Computed values

Calculations on SnSbF5 (space group Pbcm, No. 57) with r²SCAN with spin–orbit coupling yield a valence spin splitting of 0.00 meV, a valence spin splitting coefficient α of 0.00 eV Å, a conduction spin splitting of 0.00 meV and a conduction spin splitting coefficient α of 0.00 eV Å.
With r²SCAN with spin–orbit coupling, we obtain for Cd2PdO4 (space group Pbam, No. 55) a valence spin splitting of 0.00 meV, a valence spin splitting coefficient α of 0.00 eV Å, a conduction spin splitting of 0.00 meV and a conduction spin splitting coefficient α of 0.00 eV Å.
With r²SCAN with spin–orbit coupling, we obtain for AcZnPa2N5 (space group I4/mcm) a valence spin splitting of 0.00 meV, a valence spin splitting coefficient α of 0.00 eV Å, a conduction spin splitting of 0.00 meV and a conduction spin splitting coefficient α of 0.00 eV Å.
Calculations on Y2MgZrO6 (space group P21/c) with r²SCAN with spin–orbit coupling yield a valence spin splitting of 0.00 meV, a valence spin splitting coefficient α of 0.00 eV Å, a conduction spin splitting of 0.00 meV and a conduction spin splitting coefficient α of 0.00 eV Å.
Calculations on β-HfMo2O8 (space group C2/c, No. 15) with r²SCAN with spin–orbit coupling yield a valence spin splitting of 0.00 meV, a valence spin splitting coefficient α of 0.00 eV Å, a conduction spin splitting of 0.00 meV and a conduction spin splitting coefficient α of 0.00 eV Å.
With r²SCAN with spin–orbit coupling, we obtain for In2(SO4)3·5H2O (space group P-1, No. 2) a valence spin splitting of 0.00 meV, a valence spin splitting coefficient α of 0.00 eV Å, a conduction spin splitting of 0.00 meV and a conduction spin splitting coefficient α of 0.00 eV Å.
Calculations on KGeF3 (space group P2_1/m, No. 11) with r²SCAN with spin–orbit coupling yield a valence spin splitting of 0.00 meV, a valence spin splitting coefficient α of 0.00 eV Å, a conduction spin splitting of 0.00 meV and a conduction spin splitting coefficient α of 0.00 eV Å.
Calculations on NaAgZn2Cl6 (space group C2/c, No. 15) with r²SCAN with spin–orbit coupling yield a valence spin splitting of 0.00 meV, a valence spin splitting coefficient α of 0.00 eV Å, a conduction spin splitting of 0.00 meV and a conduction spin splitting coefficient α of 0.00 eV Å.
With r²SCAN with spin–orbit coupling, we obtain for Pb2HgCl4 (space group C2/m, No. 12) a valence spin splitting of 0.00 meV, a valence spin splitting coefficient α of 0.00 eV Å, a conduction spin splitting of 0.00 meV and a conduction spin splitting coefficient α of 0.00 eV Å.
With r²SCAN with spin–orbit coupling, we obtain for Ac3CrN5 (space group I4/mcm, No. 140) a valence spin splitting of 0.00 meV, a valence spin splitting coefficient α of 0.00 eV Å, a conduction spin splitting of 0.00 meV and a conduction spin splitting coefficient α of 0.00 eV Å.
Calculations on LiBS3 (space group Pnma, No. 62) with r²SCAN with spin–orbit coupling yield a valence spin splitting of 0.00 meV, a valence spin splitting coefficient α of 0.00 eV Å, a conduction spin splitting of 0.00 meV and a conduction spin splitting coefficient α of 0.00 eV Å.
With r²SCAN with spin–orbit coupling, we obtain for Cs3KAu6S5 (space group P31m) a valence spin splitting of 0.00 meV, a valence spin splitting coefficient α of 0.07 eV Å and a conduction spin splitting of 1 meV.
Calculations on Cs2TlMgCl5 (space group Immm) with r²SCAN with spin–orbit coupling yield a valence spin splitting of 0.00 meV, a valence spin splitting coefficient α of 0.00 eV Å, a conduction spin splitting of 0.00 meV and a conduction spin splitting coefficient α of 0.00 eV Å.
Calculations on CeThO4 (space group P4/mmm) with r²SCAN with spin–orbit coupling yield a valence spin splitting of 0.00 meV, a valence spin splitting coefficient α of 0.00 eV Å, a conduction spin splitting of 0.00 meV and a conduction spin splitting coefficient α of 0.00 eV Å.
With r²SCAN with spin–orbit coupling, we obtain for C13H13N3OS (space group P21) a valence spin splitting of 11 meV and a conduction spin splitting of 0.00 meV.
Calculations on Ca3PdAs2 (space group Pnma, No. 62) with r²SCAN with spin–orbit coupling yield a valence spin splitting of 0.00 meV, a valence spin splitting coefficient α of 0.00 eV Å, a conduction spin splitting of 0.00 meV and a conduction spin splitting coefficient α of 0.00 eV Å.
With r²SCAN with spin–orbit coupling, we obtain for KIn5Br6 (space group C2/m, No. 12) a valence spin splitting of 0.00 meV, a valence spin splitting coefficient α of 0.00 eV Å, a conduction spin splitting of 0.00 meV and a conduction spin splitting coefficient α of 0.00 eV Å.
Calculations on CsBaSb (space group P4/nmm, No. 129) with r²SCAN with spin–orbit coupling yield a valence spin splitting of 0.00 meV, a valence spin splitting coefficient α of 0.00 eV Å, a conduction spin splitting of 0.00 meV and a conduction spin splitting coefficient α of 0.00 eV Å.
With r²SCAN with spin–orbit coupling, we obtain for RbSiS3 (space group P-1, No. 2) a valence spin splitting of 0.00 meV, a valence spin splitting coefficient α of 0.00 eV Å, a conduction spin splitting of 0.00 meV and a conduction spin splitting coefficient α of 0.00 eV Å.
Calculations on C10H8O4 (space group P-1, No. 2) with r²SCAN with spin–orbit coupling yield a valence spin splitting of 0.00 meV, a valence spin splitting coefficient α of 0.00 eV Å, a conduction spin splitting of 0.00 meV and a conduction spin splitting coefficient α of 0.00 eV Å.
With r²SCAN with spin–orbit coupling, we obtain for NaMg3(HPO4)2(PO4) (space group C2/c, No. 15) a valence spin splitting of 0.00 meV, a valence spin splitting coefficient α of 0.00 eV Å, a conduction spin splitting of 0.00 meV and a conduction spin splitting coefficient α of 0.00 eV Å.
With r²SCAN with spin–orbit coupling, we obtain for SrZnS2 (space group Pnma, No. 62) a valence spin splitting of 0.00 meV, a valence spin splitting coefficient α of 0.00 eV Å, a conduction spin splitting of 0.00 meV and a conduction spin splitting coefficient α of 0.00 eV Å.
Calculations on SrAcAl3O7 (space group Cmm2, No. 35) with r²SCAN with spin–orbit coupling yield a valence spin splitting of 7 meV, a valence spin splitting coefficient α of 0.06 eV Å and a conduction spin splitting of 0.00 meV.
Calculations on Sr3Bi2Se6 (space group R-3m, No. 166) with r²SCAN with spin–orbit coupling yield a valence spin splitting of 0.00 meV, a valence spin splitting coefficient α of 0.00 eV Å, a conduction spin splitting of 0.00 meV and a conduction spin splitting coefficient α of 0.00 eV Å.
Calculations on Na3Mg2F7 (space group I4/mmm, No. 139) with r²SCAN with spin–orbit coupling yield a valence spin splitting of 0.00 meV, a valence spin splitting coefficient α of 0.00 eV Å, a conduction spin splitting of 0.00 meV and a conduction spin splitting coefficient α of 0.00 eV Å.
With r²SCAN with spin–orbit coupling, we obtain for FrGaH3 (space group C2/m) a valence spin splitting of 0.00 meV, a valence spin splitting coefficient α of 0.00 eV Å, a conduction spin splitting of 0.00 meV and a conduction spin splitting coefficient α of 0.00 eV Å.
Calculations on K2CeCdS4 (space group P2/m, No. 10) with r²SCAN with spin–orbit coupling yield a valence spin splitting of 0.00 meV, a valence spin splitting coefficient α of 0.00 eV Å, a conduction spin splitting of 0.00 meV and a conduction spin splitting coefficient α of 0.00 eV Å.
With r²SCAN with spin–orbit coupling, we obtain for C3H11Br3InNSi (space group P2_1/c, No. 14) a valence spin splitting of 0.00 meV, a valence spin splitting coefficient α of 0.00 eV Å, a conduction spin splitting of 0.00 meV and a conduction spin splitting coefficient α of 0.00 eV Å.
With r²SCAN with spin–orbit coupling, we obtain for IrSi3P3 (space group P2_1, No. 4) a valence spin splitting of 32 meV and a conduction spin splitting of 23 meV.
With r²SCAN with spin–orbit coupling, we obtain for LuBiO4 (space group P2_1/c, No. 14) a valence spin splitting of 0.00 meV, a valence spin splitting coefficient α of 0.00 eV Å, a conduction spin splitting of 0.00 meV and a conduction spin splitting coefficient α of 0.00 eV Å.
Calculations on CH5BN2S (space group Pnma, No. 62) with r²SCAN with spin–orbit coupling yield a valence spin splitting of 0.00 meV, a valence spin splitting coefficient α of 0.00 eV Å, a conduction spin splitting of 0.00 meV and a conduction spin splitting coefficient α of 0.00 eV Å.
With r²SCAN with spin–orbit coupling, we obtain for HfZr3O8 (space group I-42m, No. 121) a valence spin splitting of 8 meV and a conduction spin splitting of 0.00 meV.